First-principles data

We ran ωB97X-D3(BJ) on gaseous Me-amd⁻ (singlet, anion of: the neutral radical of the N,N'-dimethylacetamidinato ligand) and found that its r_min(C–H bond) is 1.099 Å, its length of the longest C–H bond is 1.117 Å, its r_min(C–N bond) is 1.331 Å, its length of the longest C–N bond is 1.441 Å and its distance between bonded carbon atoms is 1.529 Å. We ran r2SCAN-D4//ωB97X-D3(BJ) on gaseous ReH3 (name: rhenium trihydride) (remark: not checked against measurements; a ground state's spin is unsure) and found that its vertical ionization energy is 8.87 eV, its adiabatic ionization energy is 7.67 eV and its EA (vertical) is 1.27 eV.